First-principles data

intermetallic RuAl₃ (P6₃/mmc) | LDA | N(E) within ~0.2 eV of EF 0.260 states/eV per atom
CdPtAu6 (I4/mmm) | MS0 | N(E) within ~0.2 eV of EF 0.320 states/eV per atom
lithium palladium antimonide (LiPd₂Sb) (Fm-3m), on the lattice of YPd2Sb | HSE06 | N(E) within ~0.2 eV of EF 0.391 states/eV per atom | Fermi velocity averaged over the Fermi surface 8.558 10⁵ m/s | modulus of rigidity (Hill average) 9.64 GPa | E_Hill 26.10 GPa | second-order elastic constant C11 46.01 GPa | second-order elastic constant C12 21.54 GPa
Al4 N3 P1 (R3m), on the lattice of Ga4N3P | PBEsol | N(E) within ~0.2 eV of EF 0.097 states/eV per atom
barium platinum phosphide (BaPt₂P) (I4₁/amd), +3% biaxial strain in the (110) plane | r2SCAN | N(E) within ~0.2 eV of EF 0.291 states/eV per atom | E_strained − E_unstrained 15.99 meV per atom | ⟨σ∥⟩ (tension positive) 3.296 GPa
Fe3CoS6 (R-3) | N12 | N(E) within ~0.2 eV of EF 0.959 states/eV per atom | spin polarization near the Fermi level -52.32 % | maximum spin magnetic moment on a single atom 0.645 Bohr magnetons
intermetallic AuRh₇ (Fm-3m), -1.2% uniaxial strain along [110] | r²SCAN+rVV10 | N(E) within ~0.2 eV of EF 1.554 states/eV per atom | E_strained − E_unstrained 2.343 meV per atom | applied uniaxial stress (σ > 0 for tension) -4.587 GPa
intermetallic Ir₂PtNi (P4/mmm) | MS-PBEl | N(E) within ~0.2 eV of EF 1.136 states/eV per atom | Fermi velocity averaged over the Fermi surface 3.972 10⁵ m/s
intermetallic CoAu₃In₄ (P-3m1) | r2SCAN | N(E) within ~0.2 eV of EF 0.500 states/eV per atom
Y2Ni3ZnGe4 (P-4m2), at 4 GPa | N12 | N(E) within ~0.2 eV of EF 0.363 states/eV per atom
Ti3Cr2 (I4/mmm) | PBEsol | N(E) within ~0.2 eV of EF 1.685 states/eV per atom
vanadium tin oxide (VSnO₂) (R-3m) | PBEsol | N(E) within ~0.2 eV of EF 0.985 states/eV per atom | Fermi velocity averaged over the Fermi surface 2.016 10⁵ m/s | spin polarization near the Fermi level 89.34 % | maximum spin magnetic moment on a single atom 1.708 Bohr magnetons
tungsten carbide (P6₃/mmc) | WC | N(E) within ~0.2 eV of EF 0.288 states/eV per atom
AgCuBi (I4/mmm), +1.2% uniaxial strain along [100] | HSE06 | N(E) within ~0.2 eV of EF 0.377 states/eV per atom
tantalum tungsten titanium carbide (TaWTi₃C₅) (R3m), on the lattice of ZrWTi3C5 | r2SCAN | N(E) within ~0.2 eV of EF 0.305 states/eV per atom
intermetallic Zr₄Ir₂Co (R-3m), -2% biaxial strain in the (0001) plane | PBEsol | N(E) within ~0.2 eV of EF 0.719 states/eV per atom | spin polarization near the Fermi level 19.52 % | maximum spin magnetic moment on a single atom 0.823 Bohr magnetons | E_strained − E_unstrained 6.823 meV per atom | ⟨σ∥⟩ (tension positive) -2.684 GPa
NiAuSn8 (C222), -3% biaxial strain in the (001) plane | LDA | N(E) within ~0.2 eV of EF 0.401 states/eV per atom
WAu5 (P-62m), +2.4% biaxial strain in the (0001) plane, other dimensions held | r2SCAN | N(E) within ~0.2 eV of EF 0.578 states/eV per atom | E_strained − E_unstrained 23.32 meV per atom | ⟨σ∥⟩ (tension positive) 8.445 GPa
manganese palladium phosphide (MnPdP) (P-62m), spins parallel | AM05 | N(E) within ~0.2 eV of EF 0.776 states/eV per atom | spin polarization near the Fermi level -24.12 % | maximum spin magnetic moment on a single atom 2.905 Bohr magnetons
Hg2Al3 (P-3m1) | optB86b-vdW | N(E) within ~0.2 eV of EF 0.362 states/eV per atom
intermetallic La₃RuGa (Fmmm), +3% shear strain between [001] and [100] | vdW-DF | N(E) within ~0.2 eV of EF 0.767 states/eV per atom
intermetallic Pt₃Fe₃Cu₂ (Cmmm) | PBEsol | N(E) within ~0.2 eV of EF 0.691 states/eV per atom | spin polarization near the Fermi level -55.57 % | maximum spin magnetic moment on a single atom 3.049 Bohr magnetons
intermetallic IrFe₈ (I4/mmm) | SCAN+rVV10 | N(E) within ~0.2 eV of EF 1.050 states/eV per atom | spin polarization near the Fermi level -46.19 % | maximum spin magnetic moment on a single atom 2.634 Bohr magnetons
Nb3 Se1 Te1 (Cmcm) | r²SCAN+rVV10 (remark: doubtful) | N(E) within ~0.2 eV of EF 0.464 states/eV per atom